Simulation summary

Formula & Symmetry & Case & Theory & Remark & Result \\
\hline
β-Si3N4 & P63/m & Pd on Si's site, charge 0, spin 1, about C1 symmetry, nucleus: N with 2 Si at 1.71 to 1.72 Å and 1 Pd at 1.88 Å, 1.88 Å from the atom with the most spin & r2SCAN on HSE06 geometries & the ground state is unsure & ¹⁴N quadrupole coupling constant e²qQ/h 2.38 MHz; atomic spin population (Voronoi partitioning) 0.295 electrons \\
wurtzite GaN & P63mc & Ca on Ga's site next to interstitial F, charge -1, spin 1/2, about C1 symmetry, nucleus: N with 4 Ga at 1.94 to 1.96 Å, 2.72 Å from the atom with the most spin & r2SCAN on HSE06 geometries & the sign means little, as η is near 1 & ¹⁴N quadrupole coupling constant e²qQ/h -0.23 MHz \\